According to r2SCAN-D4/SMD//B3LYP-D4 with no outer waters, the aqueous conversion of [Pb(C2H2N3)(H2O)3]⁺ (distorted seesaw, singlet, ligand bound by 1 ring N) to [Pb(C2H2N3)(H2O)4]⁺ (square pyramidal, singlet, ligand bound by 1 ring N) (balanced by liquid water; ligand, in any protonation state: 1,2,4-triazole) (remark: not checked against measurements) has a standard Gibbs energy change (ΔG°, 25 °C) of 2.5 kJ/mol.
According to r2SCAN-D4/SMD//B3LYP-D4 with no outer waters, the aqueous conversion of [Bi(C2H5NO2)(OH)(H2O)3]²⁺ (distorted pentagonal pyramidal, singlet, ligand bound by 2 carboxyl O, protonated at amine N) to [Bi(C2H4NO2)(H2O)5]²⁺ (pentagonal bipyramidal, singlet, ligand bound by 1 amine N and 1 carboxyl O) (balanced by liquid water; ligand, in any protonation state: glycinate) (remark: not checked against measurements) has a standard Gibbs energy change (ΔG°, 25 °C) of 13.7 kJ/mol.
According to PBE0-D3(BJ)/SMD//B3LYP-D4 with no outer waters, the aqueous conversion of [Ga(HS)(H2O)5]²⁺ (octahedral, singlet) to [Ga(HS)(H2O)4]²⁺ (trigonal bipyramidal, singlet) (balanced by liquid water; ligand, in any protonation state: sulfide) (remark: not checked against measurements) has a standard Gibbs energy change (ΔG°, 25 °C) of 16.5 kJ/mol.
According to LC-ωPBE-D3(BJ)/SMD//B3LYP-D4 with no outer waters, the aqueous conversion of [Ta(H2NSO3)(OH)4(H2O)] (distorted octahedral, singlet, ligand bound by 1 sulfuryl O) to [Ta(H2NSO3)(OH)4] (octahedral, singlet, ligand bound by 1 amide N and 1 sulfuryl O) (balanced by liquid water; ligand, in any protonation state: sulfamate) (remark: not checked against measurements) has a standard Gibbs energy change (ΔG°, 25 °C) of 13.0 kJ/mol.